Simulation summary

* V2MoFe intermetallic (space group #123), iron-site copper (Cu_Fe), 1 in 8: hybrid DFT (HSE06) density of states within about 0.4 eV of the Fermi level 0.321 states/eV per atom
* Ta3B2 (tantalum boride) (space group #127), tantalum-site iron (FeTa) (12-fold site), 1 in 18: OFR2 density of states within about 0.4 eV of the Fermi level 0.302 states/eV per atom, spin polarisation near the Fermi level 7.26 %, net spin moment of the cell 2.057 μB, largest spin moment on one atom 2.000 μB
* TaNbWCo9 intermetallic (space group #38), neutral tantalum-on-cobalt antisite (TaCo) (next to 8 Co, 2 Nb, 1 Ta and 1 W), 24-atom cell: DFT (r2SCAN) density of states within about 0.4 eV of the Fermi level 0.781 states/eV per atom
* Sc4ZrCu (space group P4/mmm), neutral O interstitial, 24-atom cell: DFT (LDA) density of states within about 0.4 eV of the Fermi level 1.285 states/eV per atom
* Ba2Pt3PdGa4 intermetallic (space group #21): DFT (r2SCAN) density of states within about 0.4 eV of the Fermi level 0.505 states/eV per atom
* Y2Ru3CoSi4 (yttrium ruthenium cobalt silicide) (space group #115): hybrid DFT (HSE06) density of states within about 0.4 eV of the Fermi level 0.336 states/eV per atom
* Ti8Al2C3N3 (space group #164), nitrogen-site oxygen (ON) (site 2 of 2), 11.1% O: hybrid DFT (HSE06) density of states within about 0.4 eV of the Fermi level 0.251 states/eV per atom
* HfSe (hafnium selenide) (space group #194): hybrid DFT (HSE06) density of states within about 0.4 eV of the Fermi level 0.277 states/eV per atom
* Ir4Rh4Zn4AlIn3 (space group #215): hybrid DFT (HSE06) (remark: doubtful) density of states within about 0.4 eV of the Fermi level 0.249 states/eV per atom
* YTiNbIr2 intermetallic (space group #119): r²SCAN+SOC density of states within about 0.4 eV of the Fermi level 0.636 states/eV per atom
* V5B2C (space group #140): MN15-L density of states within about 0.4 eV of the Fermi level 0.420 states/eV per atom
* Co3Ni2Cu5 (space group P3m1): HISS (remark: doubtful: the cell isn't fully relaxed) density of states within about 0.4 eV of the Fermi level 0.273 states/eV per atom, spin polarisation near the Fermi level -18.54 %, largest spin moment on one atom 2.142 μB
* Ba2Mg4InGa3 (space group P-4m2), Zn substituting for Mg (site 2 of 3), 1 in 16: hybrid DFT (HSE06) density of states within about 0.4 eV of the Fermi level 0.504 states/eV per atom
* TiMo5Al2 intermetallic (space group #115), aluminum-site cadmium (CdAl), 1 in 8: vdW-DF2 density of states within about 0.4 eV of the Fermi level 0.742 states/eV per atom
* ScTeSe (space group #63), tellurium-site phosphorus (PTe), 8.33% P: DFT (LDA) density of states within about 0.4 eV of the Fermi level 0.269 states/eV per atom
* RhAg7 (space group Fm-3m): hybrid DFT (HSE06) density of states within about 0.4 eV of the Fermi level 0.312 states/eV per atom
* CaYNi2As2 (calcium yttrium nickel arsenide) (space group #164), calcium-site lanthanum (LaCa), 1 in 4: DFT-PBEsol density of states within about 0.4 eV of the Fermi level 0.525 states/eV per atom
* CoPdPt7 (space group Fmm2): DFT (r2SCAN) density of states within about 0.4 eV of the Fermi level 0.993 states/eV per atom, spin polarisation near the Fermi level -15.22 %, largest spin moment on one atom 2.306 μB
* Sr2CoO2Cl2 (space group #139), cobalt-site iron (FeCo), 1 in 5: WC density of states within about 0.4 eV of the Fermi level 0.408 states/eV per atom, spin polarisation near the Fermi level -80.32 %, net spin moment of the cell 13.38 μB, largest spin moment on one atom 3.337 μB
* WSi5C6 (space group Pmm2), neutral W vacancy, 48-atom cell: hybrid DFT (HSE06) density of states within about 0.4 eV of the Fermi level 0.136 states/eV per atom
* AgCuGa4 intermetallic (space group #123), silver-site magnesium (MgAg), 1 in 4: DFT-PBEsol density of states within about 0.4 eV of the Fermi level 0.309 states/eV per atom
* TiAu2 intermetallic (space group #139), titanium-site rhodium (RhTi), 1 in 9: DFT (LDA) density of states within about 0.4 eV of the Fermi level 0.807 states/eV per atom, largest spin moment on one atom 0.002 μB
* ScAuGa intermetallic (space group #187), neutral scandium-site vacancy (VSc) (site 1 of 2), 36-atom cell: mBEEF (remark: doubtful) density of states within about 0.4 eV of the Fermi level 0.441 states/eV per atom
* SrCa3Pd4P4 (space group Pmm2): WC density of states within about 0.4 eV of the Fermi level 0.421 states/eV per atom